rev-vdW-DF2 predicts that the reaction NH$_{3}$(a) + Br(a) → NH$_{2}$(a) + HBr(a) on Sc/Si-terminated (010) ScSi (axis setting c < a < b) has a N-H distance in the transition state (breaking bond) of 2.24 Å, a H-Br distance in the transition state (forming bond) of 1.47 Å, a magnitude of the transition state's imaginary frequency (rigid slab) of 461 cm-1, a net Bader charge on the adsorbate in the transition state of -0.80 e and a zero-point correction to the forward barrier of -0.18 eV.